First-principles data

Ge2V2Te5 in #156 was studied in r2SCAN+rVV10 (remark: doubtful: it includes the strain energy of another functional's geometry), where its total energy with respect to the P-3m1 configuration with 29% unlike-atom pairs equals -33.33 meV per atom.
Ge2As2Te5 in P3m1 (P3m1 order with 14% unlike pairs) was studied in vdW-DF (remark: doubtful: it includes the strain energy of another functional's geometry), where its total energy with respect to the P-3m1 configuration with 29% unlike-atom pairs equals 1.988 meV per atom.